Computed values

Task: estimate the TASK result for Ge on Si's site near the interface of HfO2/SiO2 on Si(001) (2.5 Å into the amorphous SiO2 from interface 2, the first interface of SiO2 with HfO2, at a site bonded to 4 O) (remark: one site in one model; shallow levels aren't counted).
Answer: stable defect charge state q from VBM to CBM of Si 0.00 e

Task: estimate the r2SCAN result for interstitially incorporated O close to where the SiO2 film meets the Si(001) substrate in model 3 (6.7 Å into the Si from interface 2, bonded to 2 Si at charge 0) (remark: one site in one model; shallow levels aren't counted).
Answer: stable defect charge state q from VBM to CBM of Si 0.00 e